| formula | symmetry | theory | result |
|---|---|---|---|
| Pt4Ga3Ge | Pm | DFT (r2SCAN) | mean Pt Bader volume 20.3 Å^3; mean Ga Bader volume 12.0 Å^3; mean Ge Bader volume 13.4 Å^3 |
| orthorhombic FeTl2Cl3F | Immm | r²SCAN+U+rVV10 shifted to the HSE06 gap | long-wavelength refractive index 2.06; ion-clamped dielectric constant 4.26; 589 nm refractive index 2.14; birefringence Δn at long wavelengths 0.041; birefringence at 589 nm 0.037; direct-transition absorption onset at α = 1 × 10⁴ cm⁻¹ 3.47 eV |
| monoclinic CoBa3O4 | C2/c | r²SCAN+U | Co atomic magnetic moment μ(Co) 2.32 μ_B |
| rhombohedral ZrSc2S | R3m | DFT (r2SCAN) | formation energy per atom -0.99 eV atom⁻¹ |
| monoclinic IrSbSe4 | C2/m | r²SCAN+rVV10 | Pugh's ratio B/G 1.50; compressional wave velocity 3.20 km/s; transverse sound velocity 1.90 km/s; mean sound speed 2.11 km/s; characteristic Debye temperature Θ 218 K; lower limit of lattice thermal conductivity 0.47 W m⁻¹ K⁻¹ |
| tetragonal Bi4GaCa2 | I4/mmm | r²SCAN+rVV10 | optical dielectric constant (real part, 633 nm) -14; imaginary permittivity ε″ at 633 nm 15 |
| monoclinic GeSe2O6 | P21/c | DFT (r2SCAN) | Ge 4s electron count per atom (filled states) 0.6; Ge 4s-band center vs. VBM (occupied states) -8.40 eV; Ge 4p electron count per atom (filled states) 1.0; Ge 4p-band center vs. VBM (occupied states) -5.38 eV; Se 4p electron count per atom (filled states) 2.1; Se 4p-band center vs. VBM (occupied states) -4.51 eV |
| Li2BaMg(PO4)2 | P-3 | DFT (r2SCAN) | Ba quadrupolar coupling constant C_Q (absolute value) 17.5 MHz; highest Ba NQR frequency 8.76 MHz; V_zz(Mg) -0.11 ×10²¹ V/m²; η of the EFG at Mg 0.00; Mg quadrupolar coupling constant C_Q (absolute value) 0.531 MHz; highest Mg NQR frequency 0.159 MHz |